r2SCAN+rVV10 predicts that CuFe2NaO4 [P21, No. 4] has a net magnetic moment μ of 0.00 μB per atom.

DFT-r2SCAN gives BiHf2Ni2 [P4/mbm, No. 127] a net magnetic moment μ of 0.00 μB per atom.

r2SCAN+rVV10 gives AuLaPt [Imma, No. 74] a net magnetic moment μ of 0.00 μB per atom.

DFT-PBE predicts that K3LiSiS4 [C2] has a net magnetic moment μ of 0.00 μB per atom.

r2SCAN+U+rVV10 predicts that SrCrO2 [P4/mmm] has a net magnetic moment μ of 0.00 μB per atom.

rev-vdW-DF2 gives 2H-tungsten disulfide a net magnetic moment μ of 0.00 μB per atom.

r2SCAN+rVV10 gives C3FLa2NaO9 [P-6m2, No. 187] a net magnetic moment μ of 0.00 μB per atom.

DFT-r2SCAN predicts that Ta2Os2Ga [R-3m] has a net magnetic moment μ of 0.00 μB per atom.

r2SCAN+rVV10 predicts that KTl2ZnCl5 [P21] has a net magnetic moment μ of 0.00 μB per atom.

DFT-PBEsol gives Ti2V [P63/mmc] a net magnetic moment μ of 0.00 μB per atom.

DFT-r2SCAN predicts that Co2Fe2Mn [R-3m, No. 166] has a net magnetic moment μ of 2.51 μB per atom.

DFT-r2SCAN predicts that LuHfNbO6 [P1] has a net magnetic moment μ of 0.00 μB per atom.

DFT-r2SCAN gives CsF4Mo [P2/m, No. 10] a net magnetic moment μ of 0.00 μB per atom.

DFT-PBE gives Ta2Te [P4/nmm, No. 129] a net magnetic moment μ of 0.00 μB per atom.

DFT-r2SCAN gives AlPt3Sc3Si2 [P-62m, No. 189] a net magnetic moment μ of 0.00 μB per atom.

DFT-r2SCAN gives Be11C4N2 [P-4m2, No. 115] a net magnetic moment μ of 0.00 μB per atom.

DFT-r2SCAN gives Ag3CrFO4 [P-43m, No. 215] a net magnetic moment μ of 0.00 μB per atom.

DFT-r2SCAN predicts that Co2NaO4Rb [I-4, No. 82] has a net magnetic moment μ of 0.00 μB per atom.

DFT-r2SCAN predicts that AlS4V2 [I41/amd, No. 141] has a net magnetic moment μ of 0.00 μB per atom.

r2SCAN+U predicts that FeLa2LiO6 [R-3, No. 148] has a net magnetic moment μ of 0.00 μB per atom.

DFT-r2SCAN gives GaLiO5Te [P-1, No. 2] a net magnetic moment μ of 0.00 μB per atom.

r2SCAN+rVV10 gives F8PbZr [P-1, No. 2] a net magnetic moment μ of 0.00 μB per atom.

DFT-r2SCAN predicts that ordered Ge0.3Si0.7O2 [I-4, No. 82] has a net magnetic moment μ of 0.00 μB per atom.

r2SCAN+U predicts that CaFe2O6Si [Cc, No. 9] has a net magnetic moment μ of 0.00 μB per atom.